DFT results

Formula; Case; Functional; Remark; Bader charge of F (ground state) [e]
aminated m-HfO₂(001) with 3.8 bridging NH₂/nm² and 3.8 bridging OH/nm²; "F atom (in F2N; bonded to N; F-N 1.44 Å) of reacted NF3 (split into F2N (on N) and F (on Hf)), surface coverage 0.95 nm⁻²"; r2SCAN on r2SCAN+rVV10 geometries; "the surface is metastable, as it has a lower form; other products may be lower"; -0.36